Ni5Si in Cmmm by MS-PBEl => magnetic moment per atom 0.32 μB/atom
ordered InSe0.5S0.5 in Cm by r2SCAN0 => computed electronic band gap 2.73 eV
ZnTiO3 in Cmc21 by r2SCAN+D3(BJ) => static dielectric constant 103.8; vs expt.: ZnTiO3 (R-3): static permittivity 21 (ceramic, microwave frequency)
Sr2SiGeO6 in Fm-3m by LDA (remark: doubtful: it includes the strain energy of another functional's geometry) => enthalpy of formation -2.96 eV per atom
Pt2AuIn in P4/mmm by PBEsol => K0 201 GPa
ordered Hf0.5Zr0.5PtGa2 in Amm2 by MS0 => average DOS within approximately ±0.4 eV of the Fermi level 0.373 states/eV per atom
Al3PAsSb in Cm by WC (remark: doubtful: it includes the strain energy of another functional's geometry) => enthalpy of formation -0.37 eV per atom
Ba2ZnCd in Fm-3m by PBEsol => lowest zone-center optical phonon frequency (negative if imaginary) 60.07 cm^-1